Formula; Symmetry; Functional; Lattice constant a [Å]; Lattice constant c [Å]; Density [g/cm³]; Mean distance to the nearest neighbour [Å]; Shortest distance from W to its first shell of neighbours [Å]; Longest distance from W to its first shell of neighbours [Å]
hexagonal W3ZrS4Se4; P-6m2; PBE+D3(BJ); 3.278; 25.04; 7.745; 2.512; 2.435; 2.535